* Cu3N (Pm-3m), C substituting for N, 1 in 8: PET-OMAD-S (machine-learned potential) energy of substitution 1.12 eV
* SnSi7 (R3), Ga substituting for Sn, 1 in 4: PET-OMat-S (machine-learned potential) energy of substitution -0.17 eV
* Cd3Hg2S3Se2 (R3m, #160), iodine-on-sulfur substitution (IS) (next to 4 Cd), 1-in-12 replacement: LDA (remark: doubtful: it includes the strain energy of another functional's geometry) energy of substitution 0.64 eV
* SnSSe (P3m1, #156), chlorine-on-sulfur substitution (ClS) (site 2 of 3), 1-in-12 replacement: PBE+D3(BJ) energy of substitution -0.42 eV
* WMoS3Te (P-6m2, #187), antimony-on-sulfur substitution (SbS) (site 1 of 3), 1-in-18 replacement: PBE+D3(BJ) energy of substitution 2.45 eV
* HfTiSe2Te2 (Pm, #6), arsenic-on-tellurium substitution (AsTe) (next to 1 Hf and 2 Ti), 1-in-8 replacement: SevenNet-0 (machine-learned potential) (remark: doubtful: it includes the strain energy of another functional's geometry) energy of substitution 0.54 eV
* In2GaAlO6 (Cm, #8), zinc-on-indium substitution (ZnIn) (4-fold site), 1-in-6 replacement: PBEsol energy of substitution 1.55 eV
* cadmium aluminum sulfide (I4_1/amd, #141), bismuth-on-cadmium substitution (BiCd), 1-in-4 replacement: PBEsol (remark: doubtful) energy of substitution 2.79 eV
* HfZrS4 (P-3m1, #164), iodine-on-sulfur substitution (IS) (next to 3 Zr), 1-in-16 replacement: PET-OMat-S+D3(BJ) (machine-learned potential) energy of substitution 0.44 eV
* KRb2Au3Sb2 (R-3m), Sr substituting for K, 1 in 4: r²SCAN (remark: doubtful) energy of substitution 0.47 eV
* OsRu3B8 (Amm2, #38), iron-on-ruthenium substitution (FeRu) (site 2 of 2), 1-in-9 replacement: LDA energy of substitution -0.03 eV
* low cristobalite (silicon(IV) oxide), antimony-on-silicon substitution (SbSi), 1-in-8 replacement: PBE (remark: doubtful) energy of substitution 5.99 eV
* MnNi3Al2 (P4/mmm, #123), gallium-on-nickel substitution (GaNi) (next to 8 Al), 1-in-12 replacement: r²SCAN energy of substitution 1.87 eV
* Mg3Cd5Se2Te6 (Cm, #8), arsenic-on-tellurium substitution (AsTe) (site 6 of 6), 1-in-18 replacement: LDA energy of substitution 1.42 eV
* CdZnSn2O6 (R3, #146), indium-on-zinc substitution (InZn), 1-in-4 replacement: PBE+D3 (remark: doubtful: it includes the strain energy of another functional's geometry) energy of substitution -0.10 eV
* GeC7 (P-43m, #215), boron-on-germanium substitution (BGe), 1-in-8 replacement: r²SCAN energy of substitution -4.39 eV
* aluminum orthotantalate (I4_1md, #109), silicon-on-aluminum substitution (SiAl), 1-in-6 replacement: revPBE (remark: doubtful: it includes the strain energy of another functional's geometry) energy of substitution 2.84 eV
* CuOsO3 (R-3c), Ag substituting for Cu, 1 in 8: LDA (remark: doubtful: it includes the strain energy of another functional's geometry) energy of substitution 1.25 eV
* SiGe (Imm2), P substituting for Ge (next to 3 Ge and 1 Si), under -1% of biaxial strain in the (001) plane ({10-10} on the underlying hexagonal axes), 1 in 16: optB88-vdW (remark: doubtful: it includes the strain energy of another functional's geometry) energy of substitution 0.17 eV
* titanium (P6/mmm, #191), substitutional tantalum atom (TaTi) (11-fold site), 1-in-36 replacement: LDA energy of substitution 0.31 eV
* pyrite-type HAlO2, fluorine-on-oxygen substitution (FO), 1-in-16 replacement: r2SCAN+rVV10 (remark: doubtful: it includes the strain energy of another functional's geometry) energy of substitution 3.37 eV
* InGaTe2 (P-6m2, #187), cadmium-on-indium substitution (CdIn), 1-in-8 replacement: PBE+D3(BJ) energy of substitution 0.32 eV
* YScInN3 (P3m1, #156), lead-on-indium substitution (PbIn), 1-in-4 replacement: r²SCAN energy of substitution 2.64 eV
* Hf4CN2 (I-4m2, #119), zirconium-on-hafnium substitution (ZrHf) (4-fold site), 1-in-20 replacement: PBE energy of substitution -0.16 eV
* Ge6SiC (P3m1, #156), bismuth-on-germanium substitution (BiGe) (site 5 of 6), 1-in-24 replacement: MACE-MPA-0 (machine-learned potential) energy of substitution 1.05 eV
* Ru3Ga4 (P-1, #2), mercury-on-gallium substitution (HgGa) (6-fold site), 1-in-20 doping, with -0.5% equibiaxial strain parallel to (100): PBEsol energy of substitution 1.02 eV
* InGaAl2O6 (R3, #146), tin-on-gallium substitution (SnGa), 1-in-4 replacement: PET-OMat-S (machine-learned potential) energy of substitution 1.98 eV
* YSc4GaN6 (P2/m, #10), silicon-on-nitrogen substitution (SiN) (site 2 of 4), 1-in-12 replacement: TPSS (remark: doubtful: it includes the strain energy of another functional's geometry) energy of substitution 4.78 eV
* Ta (Im-3m), Mo substituting for Ta, 1 in 32: PBE energy of substitution -0.36 eV
* TiNbSi4 (F222, #22), zirconium-on-niobium substitution (ZrNb), 1-in-6 replacement: LDA (remark: doubtful: it includes the strain energy of another functional's geometry) energy of substitution 0.12 eV
* Ge3Bi2Te6 (Cm, #8), aluminum-on-germanium substitution (AlGe) (site 2 of 3), 1-in-9 replacement: LDA (remark: doubtful: it includes the strain energy of another functional's geometry) energy of substitution -0.42 eV
* elemental phosphorus, substitutional arsenic atom (AsP) in a sheet, biaxially strained in plane by +0.8%, doped at 1 in 32: PBEsol (remark: doubtful: it includes the strain energy of another functional's geometry) energy of substitution 0.19 eV